Simulation summary

- MgBe$_{2}$F$_{6}$ (Ibam): DFT-HSE06 calculated least direct gap 9.70 eV, density 2.14 g/cm³, energy above competing phases 37 meV/atom